DFT results

Within rVV10, FeCo2NiN (space group P4/mmm) is found to have a formation energy from the elements of 0.01 eV atom⁻¹.

Within PET-OMat-S (machine-learned potential), Sr4Zn (space group Pm-3m) (on the lattice of Sr4Ag) is found to have a lowest zone-centre optic mode frequency (negative when imaginary) of 32.06 cm-1.

Within DFT-PBEsol, InGaAlN3 (space group P63mc) is found to have a bulk modulus of 169 GPa.

Within PET-OMAD-S (machine-learned potential), BaInSiH (space group P3m1) is found to have a bulk modulus of 46 GPa.

Ga3AlPAs3 (space group Pmm2) was studied in DFT (r2SCAN), where its atomic volume equals 22.2 Å³/atom.

Within rSCAN, BaSr2Ga3Sn3H3 (space group R3) is found to have a theoretical energy band gap of 0.72 eV.

Within vdW-DF-cx, Zr3SiSe (space group Cmcm) (+1.6% biaxial strain in the (001) plane) is found to have an electronic density of states near the Fermi level (within about 0.2 eV) of 0.670 states/eV per atom.

When Cs2PtCl6 (Fm-3m) is measured, the density is 4.197 g/cm³ and a = 10.19 Å (cubic, powder X-ray diffraction). Cs2PtCl6 (space group Fm-3m) was studied in hybrid DFT (HSE06), where its density equals 3.875 g cm⁻³, its avg. NN distance rNN equals 2.634 Å, its lattice parameter a equals 10.49 Å and its mean distance between the Cl site and its first-shell neighbors equals 2.323 Å.

ZrTaSi (space group P4/nmm) was studied in hybrid DFT (HSE06), where its formation energy from the elements equals -0.81 eV atom⁻¹.

GaGe (space group Cmc21) was studied in DFT (LDA), where its electronic density of states near the Fermi level (within about 0.2 eV) equals 0.166 states/eV per atom and its mean Fermi speed equals 10.46 10⁵ m/s.

MoPt2-type VPt2 (space group Immm) (+2% biaxial strain in the (001) plane, other dimensions held) was studied in hybrid DFT (HSE06), where its lowest zone-centre optic mode frequency (negative when imaginary) equals 99.75 cm-1.

Within PET-MAD-S 1.6 (machine-learned potential), CuInSTe (space group I212121) is found to have a formation energy from the elements of -0.48 eV atom⁻¹.

Ag2PbGeCl6 (space group R3) was studied in HISS, where its theoretical Eg (direct) equals 4.861 eV, its harmonic mean of the directional hole effective masses equals 1.505 mₑ, its GH equals 3.85 GPa, its isotropic Young's modulus in the Voigt–Reuss–Hill (VRH) scheme equals 10.50 GPa, its second-order elastic constant C11 equals 22.07 GPa and its second-order elastic constant C12 equals 15.08 GPa.

SrLa3Al8 (space group P3m1) was studied in DFT-PBEsol, where its bulk modulus equals 65 GPa.

NiGa2Se4 (space group I-42m) was studied in PBEsol+SOC, where its net magnetic moment μ equals 0.00 μB/atom.

LiPd2Sn (space group Fm-3m) was studied in hybrid DFT (HSE06) (remark: without LO-TO splitting), where its ω_max(Γ) equals 350 cm-1.

Within SevenNet-0 (machine-learned potential), In4NPAs2 (space group R3m) (-1% uniaxial strain along [1-100]) is found to have a lowest zone-centre optic mode frequency (negative when imaginary) of 23.18 cm-1.

FeCd2Ag (space group P4/mmm) (+2% biaxial strain in the (001) plane) was studied in hybrid DFT (HSE06) (remark: doubtful), where its lowest zone-centre optic mode frequency (negative when imaginary) equals 76.37 cm-1.

rock-salt HfN (+2.4% uniaxial strain along [111]) was studied in hybrid DFT (HSE06), where its electronic density of states near the Fermi level (within about 0.2 eV) equals 0.258 states/eV per atom, its mean Fermi speed equals 12.28 10⁵ m/s, its E_strained − E_unstrained equals 5.682 meV atom⁻¹ and its uniaxial stress (tension positive) equals 7.232 GPa.

Within DFT-PBEsol, Pt2Ni2Cu3Ru (space group Fmmm) is found to have an atomic volume of 12.4 Å³/atom.

Within r²SCAN+D3(BJ), FrAgS (space group Cmcm) is found to have a static relative permittivity of 7.1.

La3YS8 (space group P1) was studied in DFT-PBEsol, where its harmonic mean of the directional hole effective masses equals 0.810 mₑ.

Ba2Cu3AgO4 (space group C2/m) (-1% uniaxial strain along [010]) was studied in DFT-PBEsol, where its atomic volume equals 16.4 Å³/atom.

Bi2SiO5 (space group Cmc21) (+2.4% shear strain between [001] and [010]) was studied in DFT (r2SCAN), where its avg. NN distance rNN equals 1.892 Å, its min. Bi–1NN distance equals 2.159 Å and its d_max from Bi to its first coordination shell equals 2.599 Å.

Sn3SiGe4 (space group Cm) was studied in hybrid DFT (HSE06), where its theoretical energy band gap equals 0.00 eV.

Within HSE06+D3(BJ), AlTe (space group Fmm2) (remark: doubtful: it includes the strain energy of another functional's geometry) is found to have a formation energy from the elements of -0.37 eV atom⁻¹.

Within DFT (r2SCAN), Cd2Zn3S2Se3 (space group Imm2) (+1% biaxial strain in the (001) plane) is found to have a d_max from Se to its first coordination shell of 2.632 Å and a (001) out-of-plane strain of -1.276 %.

Within DFT-PBEsol, Ag3In2GaO6 (space group C2/m) is found to have an atomic volume of 13.7 Å³/atom.

Within DFT-PBEsol, Pt3Al (space group P-6m2) is found to have a product of resistivity and electron mean free path along the c direction of 17.31 10⁻¹⁶ Ω m².

Within r²SCANh, MgHfN2 (space group R-3m) is found to have a theoretical Eg (direct) of 3.488 eV.

TaNb2N3 (space group P31m) was studied in vdW-DF2, where its formation energy from the elements equals -0.83 eV atom⁻¹.

In experiments on unstrained PbTe (Fm-3m), the refractive index is 5.5 (infrared, over 3.5-40 um). In experiments on unstrained PbTe (cubic, Fm-3m), the electronic permittivity is 33.4 (300 K). Within DFT (r2SCAN), altaite (PbTe) (+1.2% uniaxial strain along [111]) (remark: doubtful) is found to have a mean electronic dielectric constant ε∞ of 22.61 and a polarization-averaged long-wavelength refractive index of 4.755.